Simulation summary

Crystal & Symmetry & Case & Method & Remark & Result \\
\hline
PtNiSi & P4/nmm & substitutional indium on the silicon site (In_{Si}), 1 out of 8 & hybrid DFT (HSE06) & - & average DOS within approximately ±0.4 eV of the Fermi level 0.105 states/eV per atom \\
Y4SnPTe2 & P2/m & - & r²SCAN+SOC & - & average DOS within approximately ±0.4 eV of the Fermi level 0.295 states/eV per atom \\
HfHgGa2 & C2/m & - & DFT (r2SCAN) & - & average DOS within approximately ±0.4 eV of the Fermi level 0.313 states/eV per atom \\
rutile VO2 & P42/mnm & Si substituting for O, 6.25% Si & DFT (PBEsol) & doubtful: the cell's symmetry or starting geometry may have kept it from a lower structure & average DOS within approximately ±0.4 eV of the Fermi level 0.585 states/eV per atom; degree of spin polarisation around EF 20.76 %; total magnetization of the cell 2.657 μ_B; maximum spin magnetic moment on a single atom 0.832 μ_B \\
TaCo6Al & P-6m2 & neutral Ta-on-Co antisite (site 1 of 2), 24-atom cell & hybrid DFT (HSE06) & - & average DOS within approximately ±0.4 eV of the Fermi level 0.274 states/eV per atom; degree of spin polarisation around EF 4.84 %; total magnetization of the cell 22.42 μ_B; maximum spin magnetic moment on a single atom 1.783 μ_B \\
hafnium ditelluride (HfTe2) & P6_3mc & substitutional scandium on the hafnium site (Sc_{Hf}), 1 out of 8 & HSE06+D3(BJ) & - & average DOS within approximately ±0.4 eV of the Fermi level 0.154 states/eV per atom \\
CaRu2Ga5 & C2/m & - & hybrid DFT (HSE06) & - & average DOS within approximately ±0.4 eV of the Fermi level 0.335 states/eV per atom \\
V6IrAl & Pm-3 & - & DFT (LDA) & - & average DOS within approximately ±0.4 eV of the Fermi level 1.015 states/eV per atom \\